{"formula": "rubidium niobium sulfide (RbNbS2)", "sg": "No. 187", "xc": "r2SCAN+rVV10", "magnetic moment [Bohr magnetons per atom]": 0.00}
{"formula": "Y5SbTe4", "sg": "I4/mmm", "xc": "r2SCAN meta-GGA", "magnetic moment [Bohr magnetons per atom]": 0.00}
{"formula": "nickel chromium oxide (NiCrO4)", "sg": "No. 63", "xc": "r2SCAN+U", "magnetic moment [Bohr magnetons per atom]": 0.00}
{"formula": "cadmium beryllium telluride (Cd4BeTe5)", "sg": "No. 82", "xc": "r2SCAN+rVV10", "magnetic moment [Bohr magnetons per atom]": 0.00}
{"formula": "barium indium selenide (Ba5In2Se6)", "sg": "No. 166", "xc": "r2SCAN meta-GGA", "magnetic moment [Bohr magnetons per atom]": 0.00}
{"formula": "beryllium palladium telluride (Be3PdTe4)", "sg": "No. 131", "xc": "r2SCAN+rVV10", "magnetic moment [Bohr magnetons per atom]": 0.00}
{"formula": "copper hafnium tungsten telluride (Cu6HfWTe8)", "sg": "No. 216", "xc": "HSE06 hybrid DFT", "magnetic moment [Bohr magnetons per atom]": 0.00}
{"formula": "intermetallic Mg2RhPdIn2", "sg": "No. 115", "xc": "r2SCAN meta-GGA", "magnetic moment [Bohr magnetons per atom]": 0.00}
{"formula": "GaAlI4", "sg": "Pna21", "xc": "r2SCAN meta-GGA", "magnetic moment [Bohr magnetons per atom]": 0.00}
{"formula": "Al4As2S3", "sg": "No. 44", "xc": "r2SCAN+rVV10", "magnetic moment [Bohr magnetons per atom]": 0.00}
{"formula": "LaRhWO6", "sg": "C2/m", "xc": "r2SCAN+U", "magnetic moment [Bohr magnetons per atom]": 0.00}
{"formula": "MgZn7Te8", "sg": "F-43m", "xc": "r2SCAN+rVV10", "magnetic moment [Bohr magnetons per atom]": 0.00}
{"formula": "InAl4As5", "sg": "C2221", "xc": "r2SCAN+rVV10", "magnetic moment [Bohr magnetons per atom]": 0.00}
{"formula": "tantalum rhenium manganese boride (TaReMnB2)", "sg": "No. 127", "xc": "r2SCAN meta-GGA", "magnetic moment [Bohr magnetons per atom]": 0.00}
{"formula": "calcium thorium phosphide (Ca2Th4P5)", "sg": "No. 164", "xc": "r2SCAN meta-GGA", "magnetic moment [Bohr magnetons per atom]": 0.00}
{"formula": "barium copper molybdenum oxide (Ba2CuMoO6)", "sg": "No. 139", "xc": "r2SCAN+U", "magnetic moment [Bohr magnetons per atom]": 0.00}